Formula & Space group & Case & Theory & Remark & Result \\
\hline
InGaZnO4 & P2/m & Li on Zn's site next to a vacancy of O, with its cations ordered, on the O site with 3 In + 1 Zn neighbours at a mean 2.12 Å, net spin 1 μB at charge 0 and 0 μB at charge -1 & DFT-r2SCAN & one charge is never the lowest (negative U); one charge would lose its carrier to a band; from an extrapolated curve; such barriers missed their lab check, and real ones can be far lower & classical thermal barrier for hole capture from the 1D configuration-coordinate model, starting charge state -1 0.33 eV \\
the aqueous oxidation of the Ge-Si bond of Ge(SiH3)(OH)2-SiH3 (a cluster model of SiGe) by HOCl & - & 3 further explicit waters, etchant at 1 mol/L, multistep oxidation & ωB97M-V/SMD//B3LYP-D4 & this method missed its lab check; the change with temperature is unreliable; ωB97M-V's barriers for Ge and SiGe are far above those from measured etch rates & ΔG‡ at 80 °C (maximum rise in G from the reactants or any prior minimum) 76.6 kJ/mol; lg(k/s⁻¹) per bond from Eyring theory at 80 °C and c(etchant) = 1 mol/L 1.5 \\